First-principles data

initially bare TiN(100), then modified (N replaced by 2 O: 8.4 per nm²), recoil ejection of O from the surface, kick along the outward normal to the O atom, which has 3 O-Ti bonds to the surface and lies 0.21 Å below the highest atom, 0.71 nm² cell at 0 K, one trajectory after a recoil of 11.51 eV / r2SCAN molecular dynamics / greatest force pulling the O back 5.06 eV/Å / rise of the O at the greatest force 1.25 Å / angle of its flight from the normal (as the O comes clear) 32 degrees / kinetic energy of its lateral motion (as the O comes clear) 0.40 eV / kinetic energy of the slab (as the O comes clear) 0.88 eV / largest displacement in the slab (as the O comes clear) 0.32 Å